Computed values

CS₁₄ (R3̄m), at 1 GPa by r2SCAN+rVV10 => average electron effective mass 0.56 m0
pyrite-type GeN₂, +1% biaxial strain in the (001) plane by GGA-PBEsol => average electron effective mass 0.50 m0
C6H6N2OSe2 (P21), on the lattice of C6H6N2OS2 by r2SCAN+D3(BJ) (remark: doubtful) => average electron effective mass 5.02 m0
BaCa₃Mg₄Sb₄H₄ (I4mm) by mBJ => average electron effective mass 0.38 m0
Be₃Zn₄S₅Se₂ (R3m) by GGA-PBEsol => average electron effective mass 0.23 m0
ScAgSe2 (P3m1) by GGA-PBEsol => average electron effective mass 0.77 m0
MgCd₂Zn₃S₆ (P3m1) by GGA-PBEsol => average electron effective mass 0.16 m0
C₁₃H₁₀N₄O₅ (C2), +1.5% biaxial strain in the (010) plane by r2SCAN+D3(BJ)-ATM => average electron effective mass 3.76 m0
Bi₂SbGaS₆ (R3m), at 1.5 GPa by rVV10 => average electron effective mass 0.25 m0
Ba₂PbTiO₆ (Fm3̄m) by GLLB-SC => average electron effective mass 0.43 m0
Cu₂AlInO₄ (R3̄m) by HSE => average electron effective mass 0.65 m0
Ca₂CdO₃ (P3̄m1) by GGA-PBEsol => average electron effective mass 0.37 m0
Ga4Se3S (P63mc), at 6 GPa by AK13 => average electron effective mass 0.45 m0
MgHgS2 (P3m1) by GGA-PBEsol => average electron effective mass 0.11 m0
zinc-blende boron phosphide by GFN1-xTB (tight binding) => average electron effective mass 0.52 m0; vs expt.: electron mass = 0.67 m_e (zincblende, 300 K)
HgMg₆Te₇ (I4̄m2) by r²SCAN => average electron effective mass 0.26 m0
AgBC₄N₄ (silver tetracyanoborate) (P4̄3m), -0.8% uniaxial strain along [001] by r²SCAN => average electron effective mass 2.57 m0
15R-silicon carbide (R3m) by DFT-LDA => average electron effective mass 0.35 m0; vs expt.: electron mass = 1 m_e (15R)
C₁₀H₆Tl₂F₄N₄ (C2/m), at 3 GPa by rVV10 => average electron effective mass 1.33 m0
LiLa₂FeO₆ (R3̄), +1.5% uniaxial strain along [0001], other dimensions held by r²SCAN (remark: not the ground state) => average electron effective mass 1.54 m0
ScB4Sb5 (I-4) by MVS => average electron effective mass 0.82 m0
ZnTiF₆ (zinc hexafluorotitanate) (P3̄1c) by DFT-LDA => average electron effective mass 3.48 m0
Ag3AlGa2S6 (P31c), +0.8% uniaxial strain along [11-20] by GGA-PBEsol (remark: doubtful) => average electron effective mass 0.34 m0
C₁₆H₈N₂ (P1̄), at 2 GPa by EV93 => average electron effective mass 2.06 m0